formula & system & method & remark & result \\
\hline
arsenic on Si sites in the tetragonal MoSi₂(110) / N-terminated WC-type TaN(0001) coincidence interface & solute at the most compressed of the Si sites, 0.71 nm² of interface per solute, matching 4:9 surface unit cells, rotated 0.1°, TaN at 2.8% and 2.5% strain & DFT-r2SCAN & not checked against measurements; an idealized interface, with no sites tried inside the TaN & segregation energy from a substitutional site in bulk MoSi2 (negative if bound) 0.81 eV \\
sublimation Al2(CH2SiMe3)4(dmae)2(s) → Al2(CH2SiMe3)4(dmae)2(g) (CH2SiMe3 has SMILES C[Si](C)(C)[CH2-]) & molecular crystal, sp. gr. C2/c, Z(primitive) = 2, assumed isotypic with the In analogue & r²SCAN+rVV10//rev-vdW-DF2 & the same calculation in rev-vdW-DF2 missed its lab check on differences between like compounds & static sublimation energy (no vibrations) 181.4 kJ/mol; sublimation enthalpy at 298 K (estimated as the static energy minus 2RT) 176.4 kJ/mol \\